Computed values

- AlF3 (Fd-3m): HISS calculated band gap by HISS 11.68 eV, calculated excess of the least direct gap over the band gap by HISS 0.42 eV [measured: AlF3 (R-3c): band gap 11.0 eV (approximate value)]
- TiCeO₄ (P2₁/c, monoclinic): r²SCAN density 5.79 g/cm³, energy above competing phases 38 meV/atom, cohesive energy 6.82 eV/atom
- Li3Ni2Si2 (R-3m): r²SCAN formation energy -0.4 eV/atom
- Hg₆PF₉Te₄ (R3, rhombohedral), no spin: r²SCAN formation energy -1.5 eV/atom
- SrPdSi3 (I4mm): r²SCAN resistivity at 300 K 23 μΩ cm
- HfSI (P4₂/mmc, tetragonal): r²SCAN+rVV10 volume 26 Å³/atom
- FeZrSi (Pnma, orthorhombic): r²SCAN volume 15 Å³/atom
- GaOCl (Pca21): HSE calculated least direct gap 4.37 eV
- BiCaO₂Br (I4mm, tetragonal): HSE calculated band gap 3.3 eV
- CsEuCl3 (Pm-3m): r²SCAN+rVV10 volume 35 Å³/atom
- Zn₂AsN₃ (Cmc2₁, orthorhombic): HSE magnetic moment 0.0 μB/atom
- Zr₄GeP₃ (Pm3̄m, cubic): r²SCAN volume 19 Å³/atom